Simulation summary

Task: estimate the HSE06+D3 result for ordered BiSe1.75S0.25 (Cm).
Answer: ΔE_mix vs. C2/m BiSe2 and C2/m BiS2 2.484 meV per atom

Task: estimate the DFT (LDA) result for ordered BiSe0.75S1.25 (Cm) (remark: doubtful: it includes the strain energy of another functional's geometry).
Answer: ΔE_mix vs. C2/m BiSe2 and C2/m BiS2 11.07 meV per atom